Within HSE06, LiNbO3-type PbZnO3 is found to have a theoretical lowest direct bandgap of 1.32 eV, a volumetric mass density of 8.76 g/cm3 and a signed distance to the hull of all other phases (positive above) of 34 meV atom⁻¹.
LiTaO2 in P63/mmc was studied in r2SCAN+rVV10, where its theoretical lowest direct bandgap equals 2.14 eV.
Within HSE06, GaGe2Si15Te2 in Cmc21 is found to have a theoretical lowest direct bandgap of 1.50 eV.
Within HSE06, Al3RuO6 in R32 is found to have a theoretical lowest direct bandgap of 2.36 eV and a bandgap calculated with spin–orbit coupling (SOC) of 2.29 eV.
Within r2SCAN+U, Al4V2O9 in P-3c1 is found to have a theoretical lowest direct bandgap of 1.12 eV.
Within HSE06, Ca3MgCdO5 in P1 is found to have a theoretical lowest direct bandgap of 4.51 eV.
Within HSE06, SrCa2SnTe4 in Fmm2 is found to have a theoretical lowest direct bandgap of 1.44 eV and a bandgap calculated with spin–orbit coupling (SOC) of 1.29 eV.
MgBeAsN3 in Cc was studied in HSE06, where its theoretical lowest direct bandgap equals 4.97 eV, its bandgap calculated with spin–orbit coupling (SOC) equals 4.97 eV, its volumetric mass density equals 4.13 g/cm3 and its signed distance to the hull of all other phases (positive above) equals 54 meV atom⁻¹.
Within HSE06, Hf2Ni2AlSb in I-42d is found to have a theoretical lowest direct bandgap of 0.65 eV and a bandgap calculated with spin–orbit coupling (SOC) of 0.58 eV.
lithium antimonate (LiSbO3) in R3c was studied in HSE06, where its theoretical lowest direct bandgap equals 3.92 eV.
Within HSE06, Bi2Ge3O9 in P63/m is found to have a theoretical lowest direct bandgap of 4.53 eV.
Within HSEsol, ZnAl2P4H4 in I-4 is found to have a theoretical lowest direct bandgap of 3.42 eV, a volumetric mass density of 2.29 g/cm3 and a signed distance to the hull of all other phases (positive above) of 34 meV atom⁻¹.
Within HSE06, BiMgTaO6 in P-421m is found to have a theoretical lowest direct bandgap of 1.80 eV.
Mg3CdO4 in Pmmm was studied in HSE06, where its theoretical lowest direct bandgap equals 4.39 eV and its bandgap calculated with spin–orbit coupling (SOC) equals 3.43 eV.
CsScO2 in P63/mmc was studied in HSE06, where its theoretical lowest direct bandgap equals 4.39 eV, its bandgap calculated with spin–orbit coupling (SOC) equals 3.79 eV, its volumetric mass density equals 5.44 g/cm3 and its signed distance to the hull of all other phases (positive above) equals 145 meV atom⁻¹.
Within HSE06, beryllium tungstate (BeWO4) in Pm-3n is found to have a theoretical lowest direct bandgap of 6.30 eV, a bandgap calculated with spin–orbit coupling (SOC) of 6.26 eV, a volumetric mass density of 3.06 g/cm3 and a signed distance to the hull of all other phases (positive above) of 12 meV atom⁻¹.
Within HSE06, CsScWO3F4 in P1 is found to have a theoretical lowest direct bandgap of 4.64 eV.
Within HSE06, YCu2ScTeSe3 in P3m1 is found to have a theoretical lowest direct bandgap of 1.67 eV, a bandgap calculated with spin–orbit coupling (SOC) of 1.10 eV, a volumetric mass density of 5.47 g/cm3 and a signed distance to the hull of all other phases (positive above) of 74 meV atom⁻¹.
Within HSE06+D3, Cd2TeSe in P-4m2 is found to have a theoretical lowest direct bandgap of 1.42 eV, a bandgap calculated with spin–orbit coupling (SOC) of 1.18 eV, a volumetric mass density of 5.87 g/cm3 and a signed distance to the hull of all other phases (positive above) of 15 meV atom⁻¹.
strontium orthogermanate (Sr2GeO4) in I4/mmm was studied in HSE06, where its theoretical lowest direct bandgap equals 5.00 eV and its bandgap calculated with spin–orbit coupling (SOC) equals 4.59 eV.
Within HSE06, Ba2LaAlO5 in I4/mcm is found to have a theoretical lowest direct bandgap of 4.79 eV, a volumetric mass density of 6.20 g/cm3 and a signed distance to the hull of all other phases (positive above) of 166 meV atom⁻¹.
Within HSE06, rhombohedral neodymium aluminate (remark: 4f levels left out) is found to have a theoretical lowest direct bandgap of 5.84 eV and a bandgap calculated with spin–orbit coupling (SOC) of 5.78 eV.
Within HSE06, chalcopyrite BeSnP2 is found to have a theoretical lowest direct bandgap of 1.73 eV and a bandgap calculated with spin–orbit coupling (SOC) of 1.58 eV.
Within HSE06, Na2Mg5Al18O32F2 in R-3m is found to have a theoretical lowest direct bandgap of 5.77 eV.
Within HSE06, Li12Mo5O20(AsO4) in P1 is found to have a theoretical lowest direct bandgap of 1.80 eV.
δ-tungsten trioxide was studied in HSE06, where its theoretical lowest direct bandgap equals 2.99 eV. As measured, it has a band gap of 2.6 eV (δ (triclinic), before transition to ε phase near -40 C).
Within HSE06, In2GaAs3 in P3m1 is found to have a theoretical lowest direct bandgap of 0.33 eV and a bandgap calculated with spin–orbit coupling (SOC) of 0.20 eV.
Within HSE06, HZO (HfZrO4) in P21 is found to have a theoretical lowest direct bandgap of 5.84 eV.
sodium metasilicate (Na2SiO3) in P63mc was studied in HSE06, where its theoretical lowest direct bandgap equals 4.96 eV.
Within HSE06, GeSi7 in I-42m is found to have a theoretical lowest direct bandgap of 1.23 eV and a bandgap calculated with spin–orbit coupling (SOC) of 1.02 eV.
Within HSE06, cadmium metaborate (CdB2O4) in Pccn is found to have a theoretical lowest direct bandgap of 5.41 eV, a volumetric mass density of 4.53 g/cm3 and a signed distance to the hull of all other phases (positive above) of 10 meV atom⁻¹.
Cd4S3Cl2 in I-4m2 was studied in r2SCAN+rVV10, where its theoretical lowest direct bandgap equals 1.97 eV.